## Nowotny–Juza MgLiAs
r²SCAN+rVV10 results
E_b (hydrogenic donor): 37.8 meV
donor Bohr radius: 17.0 Å
static permittivity ε_s in the screened Coulomb potential of a point charge: 11.1